First-principles data

- Au2CoSn in F-43m: GGA-PBEsol net spin moment 0.3 μ_B/atom
- Zr6IrCo in I4/mmm: GGA-PBEsol volume per atom 19 Å3/atom
- monoclinic C14H12F4At2N2 in P2_1/c: r2SCAN+D4 (remark: doubtful) hole conductivity effective mass (directional harmonic mean) 4.503 m_0
- triclinic ordered SiS1.5Se0.5 in P1, ordered variant in P1: r2SCAN+D4 (remark: doubtful: it includes the strain energy of another functional's geometry) formation energy per atom -0.7 eV/atom
- tetragonal SbOBr in P4/nmm, +4.5% biaxial strain in (001), no Poisson relaxation: r2SCAN+rVV10 hole conductivity effective mass (directional harmonic mean) 0.898 m_0, strain energy 42.83 meV/atom, avg. in-plane stress (+ = tension) 7.021 GPa
- cubic Co4N in Pm-3m, -2% uniaxial strain parallel to [001]: HSE06 hybrid DFT net spin moment 1.4 μ_B/atom
- tetragonal CoNi3Mn in I4mm: r2SCAN meta-GGA volume per atom 11 Å3/atom
- monoclinic ordered In0.5Al0.5N in C2/m: r2SCAN meta-GGA CBM effective mass 0.21 m_0
- tetragonal MgCaSb in I4/mmm: PBEsol+D3 average DOS within approximately ±0.2 eV of the Fermi level 0.255 states/eV per atom
- hexagonal AlLiNb4C2 in P-6m2: optB88-vdW average DOS within approximately ±0.2 eV of the Fermi level 0.574 states/eV per atom
- monoclinic NiAuS2 in P2/c: PET-OMat-S (machine-learned potential) formation energy per atom -0.2 eV/atom
- trigonal MnRaSeO6 in P312, 6 GPa: HSE12s theoretical energy gap 4.1 eV